Calculated properties

PET-OMat-S (machine-learned potential) gives rhombohedral Y4PdZn2Al intermetallic [R-3m] a lowest zone-centre optic mode frequency (negative when imaginary) of 58.87 cm-1. r2SCAN predicts that Ga4Sn [C2/m] has a lowest zone-centre optic mode frequency (negative when imaginary) of 26.55 cm-1. PBEsol gives tetragonal Ta2Ru3In intermetallic [P4/mmm] a lowest zone-centre optic mode frequency (negative when imaginary) of 82.93 cm-1. MACE-MPA-0 (machine-learned potential) predicts that tetragonal palladium indium antimonide PdInSb [P4/nmm] has a lowest zone-centre optic mode frequency (negative when imaginary) of 65.31 cm-1. SevenNet-l3i5 (machine-learned potential) predicts that chalcopyrite zinc silicon nitride has a lowest zone-centre optic mode frequency (negative when imaginary) of 181.4 cm-1. PBEsol+D3(BJ) predicts that tetragonal In2Al2P3As [P-4m2] (+3% [110] uniaxial strain) has a lowest zone-centre optic mode frequency (negative when imaginary) of 45.36 cm-1. In the lab, unstrained SiC (4H, P63mc) shows a thermal conductivity of 345 W/(m K) (single crystal, along c, 300 K, semi-insulating). In the lab, unstrained SiC (hexagonal α, P63mc) shows a thermal conductivity of 490 W/(m K) (single crystal, in the basal plane, 298 K). In the lab, unstrained SiC (phase not stated) shows a thermal conductivity of 4.9 W/(cm K), or 490 W/(m K) (substrate). PBEsol gives 2H-silicon carbide [P63mc] (-1.5% isotropic strain within the (11-20) plane) a lowest zone-centre optic mode frequency (negative when imaginary) of 249.0 cm-1, an average lattice thermal conductivity at 300 K of 593.0 W m⁻¹ K⁻¹, a κL perpendicular to c at 300 K of 617.5 W m⁻¹ K⁻¹, a c-axis lattice thermal conductivity at 300 K of 543.8 W m⁻¹ K⁻¹ and a mean phonon thermal conductivity κph at 300 K, excluding phonon-isotope scattering of 678.7 W m⁻¹ K⁻¹. r2SCAN+D4 predicts that MgCd2ZnSe4 [R3m] has a lowest zone-centre optic mode frequency (negative when imaginary) of 27.50 cm-1, an ε∞ (isotropic average) of 5.869 and a direction-averaged n(0) of 2.422. HSE06 predicts that rhombohedral bismuth (+1.5% [1-100] uniaxial strain) has a lowest zone-centre optic mode frequency (negative when imaginary) of 87.67 cm-1. PBEsol predicts that rhombohedral sodium bismuth tantalum oxide NaBi2TaO6 [R3] ((10-10) in-plane biaxial strain of +3%, no out-of-plane cell relaxation) has a lowest zone-centre optic mode frequency (negative when imaginary) of 70.71 cm-1, an ε∞ (isotropic average) of 5.372 and a direction-averaged n(0) of 2.318. PET-OMat-S (machine-learned potential) gives tetragonal Ti2Ni intermetallic [I4/mcm] a lowest zone-centre optic mode frequency (negative when imaginary) of 119.4 cm-1. MACE-MPA-0 (machine-learned potential) gives orthorhombic YNi4Sn intermetallic [Cmmm] (in the YNi4Ge lattice) a lowest zone-centre optic mode frequency (negative when imaginary) of 62.61 cm-1.